Simulation summary

| crystal | space group | system | method | result |
|---|---|---|---|---|
| MnMg2Cl6 | - | neutral Mn_Mg in a sheet, 27-atom host supercell | r²SCAN+rVV10 | net spin magnetic moment per cell 20 μB; largest local magnetic moment (spin contribution) 4.562 μB |
| V2IrTe6 | C2/m | (010) surface, 5.9 Å film | MACE-MPA-0 (machine-learned potential) | surface formation energy 0.55 J/m^2 |